First-principles data

DFT-PBEsol predicts that a neutral vacant Se site in a sheet of HfSSe (36 atoms/cell) has a work function of 4.9 eV.
PBE+D3(BJ) gives a neutral vacant O site (next to 1 Cd and 3 Ga) in cubic ordered Mg₀.₅Cd₀.₅Ga₂O₄ (F4̄3m) (28 atoms/cell) a calculated widest gap near the Fermi level of 0.892 eV and a calculated gap between filled and empty levels of 0.892 eV.
MACE-MPA-0 (machine-learned potential) predicts that a Zn atom occupying a Mg lattice site in parascandolaite (F₃KMg) (1 out of 7) has a substitution energy of 3.6 eV.
SevenNet-l3i5+D3(BJ) (machine-learned potential) predicts that monoclinic ordered W₀.₂₅Mo₀.₇₅Se₁.₅Te₀.₅ (Pm) has a volume of 21 Å³ per atom.
MACE-MPA-0 (machine-learned potential) predicts that the B33 NiZr (1 1 0) surface (Cmcm) (12.5 Å slab) has a surface energy of 1.9 J/m².
DFT-PBEsol gives the orthorhombic As₂CdRbY (0 1 0) surface (Cmc2₁) (15.0 Å slab) an electron affinity of 3.1 eV.
DFT-PBE predicts that the (010) surface of TaTiO4 (Cmmm) (13.6 Å film) has a density of states within about 0.2 eV of the Fermi level of 0.414 states/eV per atom, a spin polarisation near the Fermi level of 70.17 % and a largest spin moment on one atom of 0.407 μB.
MEAM (force field) predicts that the wurtzite AlN (101̄0) surface (16.3 Å slab) has a surface energy of 1.6 J/m².